Ta₇Fe [Im3̄m] by r²SCAN => density of states within about 0.2 eV of the Fermi level 1.118 states/eV per atom
MoPd₄ [I4/mmm] by GGA-PBEsol => density of states within about 0.2 eV of the Fermi level 1.045 states/eV per atom
ZrMo2Se4Te2 [Cm] by r²SCAN+rVV10 => density of states within about 0.2 eV of the Fermi level 0.469 states/eV per atom
CaLaIrCo [Amm2] by vdW-DF-cx => density of states within about 0.2 eV of the Fermi level 0.853 states/eV per atom, mean Fermi velocity 2.156 10⁵ m/s, spin polarisation near the Fermi level -40.38 %, largest spin moment on one atom 0.640 μB
TaNb₂N₃ [Immm], at 1.5 GPa by GGA-PBEsol => density of states within about 0.2 eV of the Fermi level 0.440 states/eV per atom
VSi [P2₁3] by WC => density of states within about 0.2 eV of the Fermi level 0.499 states/eV per atom
CaAg2Si2 [I4/mmm], +2.4% biaxial strain in the (100) plane by r²SCAN+rVV10 => density of states within about 0.2 eV of the Fermi level 0.281 states/eV per atom, energy relative to the unstrained cell 11.42 meV/atom, mean in-plane stress, positive in tension 3.827 GPa
wurtzite MnTe [P63mc] by WC (remark: not the ground state) => density of states within about 0.2 eV of the Fermi level 0.575 states/eV per atom, mean Fermi velocity 1.395 10⁵ m/s, spin polarisation near the Fermi level -70.77 %, largest spin moment on one atom 4.294 μB; vs lab value: MnTe (NiAs type, P63/mmc): ordered moment 5 μB (for Mn)
BaIrSiO₆ [P312] by r²SCAN => density of states within about 0.2 eV of the Fermi level 0.187 states/eV per atom, spin polarisation near the Fermi level 64.64 %, largest spin moment on one atom 1.521 μB
RhNi3Cu4 [I4/mmm], at 15 GPa by r²SCAN => density of states within about 0.2 eV of the Fermi level 1.115 states/eV per atom, spin polarisation near the Fermi level -67.32 %, largest spin moment on one atom 0.634 μB
HgS [P3₁21] by rev-vdW-DF2 => density of states within about 0.2 eV of the Fermi level 0.363 states/eV per atom, energy relative to the P3221 structure 116.1 meV/atom
In3Al2N4As [Imm2] by GGA-PBEsol => density of states within about 0.2 eV of the Fermi level 0.082 states/eV per atom